First-principles data

A two-dimensional (2D) nanosheet of monoclinic W<sub>2</sub>S<sub>3</sub>Se (P2<sub>1</sub>/m, no. 11) (1 monolayer) was studied in DFT (LDA), where its calculated direct gap E<sub>g</sub>,dir equals 1.774 eV. The (010) surface plane of orthorhombic TiRh<sub>6</sub>Al<sub>5</sub> (Cmmm, no. 65) (film thickness 12.6 Å) was studied in mBEEF, where its density of electronic states g(E) within roughly 0.2 eV on either side of the Fermi level equals 0.381 states/eV per atom. A two-dimensional (2D) nanosheet of monoclinic Hf<sub>2</sub>SnSSe<sub>5</sub> (Cm, no. 8) (2 monolayers) was studied in SCAN+rVV10, where its electron affinity equals 5.7 eV. tetragonal Ni<sub>3</sub>AgCu<sub>2</sub>Sn<sub>2</sub> (P-4m2, no. 115) was studied in v2-sregTM, where its density of electronic states g(E) within roughly 0.4 eV on either side of the Fermi level equals 0.513 states/eV per atom. A neutral Sb vacancy (V<sub>Sb</sub>) (next to 2 Co) in rhombohedral Co<sub>3</sub>AuSb<sub>12</sub> (R-3, no. 148) (32-atom cell, chemical potentials of the pure elements) was studied in r2SCAN+rVV10 (remark: doubtful: it includes the strain energy of another functional's geometry), where its formation enthalpy equals 2.1 eV. tetragonal Hf<sub>5</sub>Pt<sub>3</sub> (I4/mcm, no. 140) was studied in DFT-r2SCAN, where its density of electronic states g(E) within roughly 0.4 eV on either side of the Fermi level equals 0.956 states/eV per atom. Within DFT-HSE06, BeMg2TeSeS (Cm) is found to have a crystallographic density D<sub>x</sub> of 3.434 g/cm3, an average nearest-neighbor distance ⟨d<sub>NN</sub>⟩ of 2.389 Å, a unit cell dimension a of 21.23 Å, a b-axis lattice constant of 4.065 Å, a length of lattice vector c of 7.015 Å and a β (conventional cell) of 108.8 °. A neutral Zn-on-Pd antisite in SrPdNiZn (R3m) (32-atom cell) was studied in DFT-r2SCAN, where its density of electronic states g(E) within roughly 0.4 eV on either side of the Fermi level equals 0.490 states/eV per atom. tetragonal rubidium copper trichloride (I4/mcm, no. 140) was studied in BEEF-vdW (remark: doubtful: it includes the strain energy of another functional's geometry), where its ΔH<sub>f</sub> equals -1.2 eV per atom. The (10-10) surface of Pd6Ge2As (P-62m) (11.9 Å film) was studied in HSE03, where its workfunction equals 4.7 eV. triclinic Sr<sub>2</sub>GeAsSb (P-1, no. 2) was studied in rMS-RPBEl (remark: doubtful: it includes the strain energy of another functional's geometry), where its ΔH<sub>f</sub> equals -0.8 eV per atom. Within HISS, the (110) surface of Sr3BeN2O (P4/mmm) (13.2 Å film) is found to have a calculated electronic band gap of 2.2 eV. Within DFT-PBEsol, monoclinic Ni<sub>5</sub>Co<sub>2</sub>Cu<sub>4</sub> (Cm, no. 8) is found to have a ΔH<sub>f</sub> of 0.1 eV per atom. Within DFT-r2SCAN, Ge substituting for Bi (8-fold site) in MgLa3Bi5 (P63/mcm) (1 in 20) is found to have a density of electronic states g(E) within roughly 0.4 eV on either side of the Fermi level of 0.584 states/eV per atom. hexagonal SnSiO<sub>4</sub> (P6<sub>3</sub>, no. 173) was studied in DFT-HSE06 (remark: doubtful: the cell and its end members may not have kept one structure), where its ΔH<sub>mix</sub> relative to SiO<sub>2</sub> (P6322) and SnO<sub>2</sub> (P6322) equals 6.912 meV/atom. Within HSEsol, the (110) surface plane of tetragonal La<sub>4</sub>AgIn (P4/mmm, no. 123) (film thickness 5.5 Å) is found to have a density of electronic states g(E) within roughly 0.2 eV on either side of the Fermi level of 0.813 states/eV per atom. The (110) surface plane of tetragonal TiTa<sub>2</sub>Ru<sub>5</sub>Al<sub>2</sub> (P4/mmm, no. 123) (film thickness 8.7 Å) was studied in DFT-HSE06, where its calculated electronic band gap equals 0.0 eV. Within PBEsol+D3(BJ), monoclinic CuHg<sub>2</sub>GaTe<sub>2</sub>S<sub>2</sub> (C2, no. 5) is found to have a calculated electronic band gap of 0.0 eV. The (110) surface plane of tetragonal Y<sub>3</sub>Au<sub>2</sub>Zn (P4/mmm, no. 123) (film thickness 7.5 Å) was studied in HSEsol, where its calculated electronic band gap equals 0.0 eV. Within r2SCAN+SOC, a neutral Y-on-Pt antisite (Y<sub>Pt</sub>) in tetragonal Y<sub>2</sub>PtAg (P4/mmm, no. 123) (32-atom cell, chemical potentials of the pure elements) (remark: doubtful: it includes the strain energy of another functional's geometry) is found to have a formation enthalpy of 3.4 eV. A substitutional Pt impurity at the Mg site (Pt<sub>Mg</sub>) in magnesium aluminate spinel (substitution level 1/8) was studied in DFT (LDA), where its net spin magnetic moment per cell equals 2 μ_B and its maximum local spin moment equals 1.242 μ_B. Within MS-B86bl, Bi substituting for Au in Mn2AuS4 (Fd-3m) (1 in 4) (remark: doubtful: it includes the strain energy of another functional's geometry) is found to have an energy of substitution of 1.2 eV. A substitutional Rb impurity at the Cs site (Rb<sub>Cs</sub>) (site 1 of 2) in rhombohedral Cs<sub>3</sub>RhF<sub>6</sub> (R-3, no. 148) (substitution level 1/9) was studied in DFT-HSE06, where its energy of substitution equals -0.1 eV. The (100) surface plane of tetragonal V<sub>5</sub>Al<sub>3</sub> (I4/mmm, no. 139) (film thickness 9.1 Å) was studied in DFT-PBEsol, where its density of electronic states g(E) within roughly 0.2 eV on either side of the Fermi level equals 0.895 states/eV per atom.